With r2SCAN+rVV10, we obtain for C22H22MnN8O6S2 (P-1) a mean atoms-in-molecules (AIM) charge on Mn of 1.57 e, a mean atoms-in-molecules (AIM) charge on C of 0.31 e, a mean atoms-in-molecules (AIM) charge on O of -1.42 e, a mean atoms-in-molecules (AIM) charge on N of -1.34 e, a mean atoms-in-molecules (AIM) charge on H of 0.18 e and a mean atoms-in-molecules (AIM) charge on S of 3.40 e.